{"compound": "RP Ca5Ti4O13", "system": "stress-free, space group Cmc21, the ideal Ruddlesden-Popper cell's axes a ≤ b", "method": "DFT-LDA", "remark": "not checked against measurements", "mean interoctahedral B–X–B bond angle [degrees]": 153.8, "max. cell-angle deviation from 90° [degrees]": 1.0}
{"compound": "CaTiO3 (perovskite, 8 f.u.) with Bi-for-Ca substitution (×2) and Ca vacancy (×1)", "system": "lowest arrangement found, stress-free, space group Pm, pseudocubic axes a ≤ b ≤ c", "method": "r2SCAN+rVV10", "remark": "not checked against measurements; the perovskite cell's tilts and polarity may come from its cation order", "mean interoctahedral B–X–B bond angle [degrees]": 154.3, "max. cell-angle deviation from 90° [degrees]": 1.0}
{"compound": "perovskite CaTiO3 with 2 Nd for Ca and 2 Al for Ti in 8 formula units", "system": "one quasi-random cell, stress-free, space group Pm, pseudocubic axes a ≤ b ≤ c", "method": "DFT-LDA", "remark": "not checked against measurements; the perovskite cell's tilts and polarity may come from its cation order", "mean interoctahedral B–X–B bond angle [degrees]": 155.5, "max. cell-angle deviation from 90° [degrees]": 0.8}